DFT results

We ran PBE0 on orthorhombic VMgLiO$_4$ (space group Cmcm, no. 63) and found that its E$_f$ is -2.62 eV per atom.
We ran vdW-DF-cx on monoclinic EuKGeS$_4$ (space group P2$_1$, no. 4) and found that its spin moment per Eu atom is 6.39 μ_B.
When trigonal Na$_2$SO$_3$ (space group P$\bar{3}$, no. 147) is calculated with r²SCAN+rVV10, the E$_f$ is -1.85 eV per atom. In the lab, Na2SO3 (P-3) shows a formation enthalpy of -260.6 kcal/mol (hexagonal).
We ran LAK on tetragonal Mn$_7$SiO$_{12}$ (space group I4$_1$/acd, no. 142) and found that its magnetic moment per atom is 1.45 Bohr magnetons per atom.
We ran B3LYP on rhombohedral MnPSe$_3$ (space group R$\bar{3}$, no. 148) (remark: it relaxed far from the starting structure) and found that its E$_f$ is -0.54 eV per atom.
When cubic RuSe$_2$ (space group Pa$\bar{3}$, no. 205) is calculated with r²SCAN+rVV10, the cohesion energy is 4.58 eV per atom. Experiment gives it a cohesive energy of 4.59 eV per atom (heats of formation).
We ran revPBE+D3 on cubic BSb (space group F$\bar{4}$3m, no. 216) and found that its calculated lowest direct bandgap is 2.81 eV.
We ran vdW-DF3-opt2 on monoclinic Co$_2$Na$_7$O$_6$ (space group C2/c, no. 15) and found that its lattice parameter a is 14.673 angstrom, its b-axis length is 5.709 angstrom, its c is 10.498 angstrom and its beta is 105.47 degrees.